Simulation summary

monoclinic HfGeN2 in No. 12 by DFT-r2SCAN -> formation energy -0.73 eV/atom
tetragonal Fe2Ni in No. 139, (001) in-plane biaxial strain of -1.6% by MACE-MPA-0 (machine-learned potential) -> energy relative to the unstrained cell 4.197 meV/atom, mean in-plane stress, positive in tension -3.768 GPa
WSnSe4 in P3m1 by optB88-vdW -> volume 24.7 Å³/atom
rhombohedral AgLaTe2 in No. 166 by DFT-PBE -> mean electron effective mass 0.64 m_e